r2SCAN + harmonic transition-state theory predicts that a near-interface O vacancy in polar-face SiO2/4H-SiC interface model 3 (1.9 Å into the amorphous SiO2 from interface 1, the Si face, (0001), of 4H-SiC against SiO2, total charge 0, reaction: Si-Si + H2 → Si-H + H-Si) (remark: one path at one site in one model; the reactants have a lower arrangement; only H's modes are counted; no tunnelling; not checked against measurements) has a hydrogen-to-deuterium isotope effect on the forward reaction rate at 125 °C of 1.8 and a hydrogen-to-deuterium isotope effect on the forward reaction rate at 400 °C of 1.9.
r2SCAN+rVV10 + harmonic transition-state theory gives an O vacancy in the interfacial region between an amorphous Al2O3 film and the SnO(001) substrate (2.7 Å into the SnO from interface 1, total charge 0, reaction: the O vacancy + H2 → 2 H on its cations) (remark: one path at one site in one model; only H's modes are counted; no tunnelling; not checked against measurements) a hydrogen-to-deuterium isotope effect on the forward reaction rate at 125 °C of 3.9, a hydrogen-to-deuterium isotope effect on the forward reaction rate at 400 °C of 2.7, a k_r,H/k_r,D at 125 °C of 1.7 and a k_r,H/k_r,D at 400 °C of 1.5.
r2SCAN + harmonic transition-state theory gives an As dangling-bond defect (two Ga back bonds) in the near-interface region of the Al2O3/GaAs(001) stack with As-terminated GaAs (0.7 Å into the GaAs from interface 1, the upper As-terminated (001) face of GaAs against Al2O3, total charge -1, reaction: As-H + H in a bond of the channel → bare As + H2) (remark: one path at one site in one model; the bonds that change differ from those named; the H2 is bound to the site; an end point may not be fully relaxed; more than one step, with one saddle converged; only H's modes are counted, with one too many at the saddle; no tunnelling; not checked against measurements) a hydrogen-to-deuterium isotope effect on the forward reaction rate at 125 °C of 1.3 and a hydrogen-to-deuterium isotope effect on the forward reaction rate at 400 °C of 1.1.
r2SCAN + harmonic transition-state theory gives a germanium dangling bond with three oxygen neighbors close to the interface of nitrided GeO2 with Ge(001) (5.1 Å into the amorphous GeO2 from interface 1, total charge 0, reaction: Ge• + HCl → Ge-Cl + H) (remark: one path at one site in one model; the released atom ends up bonded, not free; only H's modes are counted; no tunnelling; not checked against measurements) a hydrogen-to-deuterium isotope effect on the forward reaction rate at 125 °C of 3.8, a hydrogen-to-deuterium isotope effect on the forward reaction rate at 400 °C of 2.2, a k_r,H/k_r,D at 125 °C of 3.5 and a k_r,H/k_r,D at 400 °C of 2.1.
r2SCAN + harmonic transition-state theory gives a Ge dangling-bond centre with two Ge and one Si neighbours near the interface of SiO2 and relaxed Si0.25Ge0.75(001) (0.5 Å into the Si0.25Ge0.75 from interface 2, total charge 0, reaction: Ge-H + H′2 → Ge-H′ + HH′) (remark: one path at one site in one model; only H's modes are counted; no tunnelling; the same calculation in HSE06 missed its lab check) a hydrogen-to-deuterium isotope effect on the forward reaction rate at 125 °C of 2.8, a hydrogen-to-deuterium isotope effect on the forward reaction rate at 400 °C of 2.3, a k_r,H/k_r,D at 125 °C of 3.7 and a k_r,H/k_r,D at 400 °C of 2.6.
r2SCAN + harmonic transition-state theory gives Ge dangling-bond defect of the Ge_2O≡Ge type near the interface of Al2O3 on Ge(001) (0.3 Å into the Ge from interface 2, the lower (001) face of Ge against Al2O3, total charge 0, reaction: Ge-H + H′2 → Ge-H′ + HH′) (remark: one path at one site in one model; more than one step, with one saddle converged; only H's modes are counted; no tunnelling; not checked against measurements) a hydrogen-to-deuterium isotope effect on the forward reaction rate at 125 °C of 2.7, a hydrogen-to-deuterium isotope effect on the forward reaction rate at 400 °C of 2.3, a k_r,H/k_r,D at 125 °C of 2.7 and a k_r,H/k_r,D at 400 °C of 2.3.
r2SCAN + harmonic transition-state theory gives an N dangling bond (backed by three Al) near the interface of Al2O3 on Al0.25Ga0.75N(0001) (1.1 Å into the Al0.25Ga0.75N from interface 2, the N face, (000-1), of Al0.25Ga0.75N against Al2O3, total charge 0, reaction: N-H + H′2 → N-H′ + HH′) (remark: one path at one site in one model; only H's modes are counted; no tunnelling; not checked against measurements) a hydrogen-to-deuterium isotope effect on the forward reaction rate at 125 °C of 4.0, a hydrogen-to-deuterium isotope effect on the forward reaction rate at 400 °C of 2.8, a k_r,H/k_r,D at 125 °C of 4.0 and a k_r,H/k_r,D at 400 °C of 2.8.
r2SCAN + harmonic transition-state theory predicts that an O vacancy near the interface of amorphous ZrO2 on amorphous Al2O3 (1.9 Å into the amorphous Al2O3 from interface 1, total charge +2, reaction: H in the O vacancy + H on a nearby anion → the vacancy + H2) (remark: one path at one site in one model; an end point may not be fully relaxed; the reactants have a lower arrangement; only H's modes are counted, with one too many at the saddle; no tunnelling; not checked against measurements) has a hydrogen-to-deuterium isotope effect on the forward reaction rate at 125 °C of 1.5 and a hydrogen-to-deuterium isotope effect on the forward reaction rate at 400 °C of 1.2.
r2SCAN+rVV10 + harmonic transition-state theory gives a dangling bond on an O atom bonded to three Hf, near the interface between amorphous HfO2 and 1L WS2 (1.8 Å into the amorphous HfO2 from interface 1, total charge 0, reaction: O-H + H′2 → O-H′ + HH′) (remark: one path at one site in one model; an end point may not be fully relaxed; more than one step, with one saddle converged; only H's modes are counted; no tunnelling; not checked against measurements) a hydrogen-to-deuterium isotope effect on the forward reaction rate at 125 °C of 3.0 and a hydrogen-to-deuterium isotope effect on the forward reaction rate at 400 °C of 2.5.
r2SCAN + harmonic transition-state theory gives an O vacancy near the interface of amorphous HfO2 on amorphous SiO2 (model 2) (1.8 Å into the amorphous HfO2 from interface 1, total charge 0, reaction: among the atoms of the O vacancy + H2, a step that breaks Hf-O, Hf-O, Hf-H, Hf-H, Hf-O and Hf-O and forms Hf-H, Hf-H, Hf-O and Hf-H) (remark: one path at one site in one model; a more direct path may be much lower; only H's modes are counted, with one too many at the saddle; no tunnelling; not checked against measurements) a hydrogen-to-deuterium isotope effect on the forward reaction rate at 125 °C of 1.4, a hydrogen-to-deuterium isotope effect on the forward reaction rate at 400 °C of 1.1, a k_r,H/k_r,D at 125 °C of 1.1 and a k_r,H/k_r,D at 400 °C of 1.0.